Task: estimate the r²SCAN+rVV10 result for W/Ru(0001) (single W adatom, 0.25 ML S) (remark: the added element's arrangement is assumed).
Answer: nearest-neighbour distance to Ru at the preferred adsorption site 2.28 Å, adatom height at the lowest-energy site, relative to the outermost atom of the clean surface 0.11 Å, Bader charge at the most stable site 0.97 e and adatom spin moment magnitude (Hirshfeld) at the preferred adsorption site 0.00 Bohr magnetons